Computed values

compound & space group & method & result \\
\hline
GaAlS3 & P-3m1 & DFT-HSE06 & computed lowest direct bandgap 2.75 eV \\
La$_{2}$H$_{2}$Se & P-3m1 & DFT-r2SCAN & V/N 21 Å³ per atom \\
(CH$_{3}$)$_{2}$AsH bound to a mixed Si–Ge dimer on the silicon (100) surface at an applied strain of −2% & - & Serenity (CCSD(T)-in-PBE projector embedding) & adsorption energy E$_{ads}$ of the intact molecule (positive if exothermic) 1.44 eV; hydrogen transfer barrier ΔE‡ 0.804 eV; binding energy of the dissociated molecule 2.78 eV; energy released by dissociation (−ΔE$_{diss}$) 1.33 eV \\
Rb3LuBr6 & P21/c & r²SCAN+rVV10 & V/N 37 Å³ per atom \\